DFT results

formula & symmetry & theory & remark & ΔH_mix relative to VSnO₄ (Cmmm) and TiSnO₄ (Cmmm) [meV/atom] \\
\hline
titanium vanadium tin oxide TiVSn₂O₈ & #71 & mBEEF & doubtful: the cell and its end members may not have kept one structure & 5.358 \\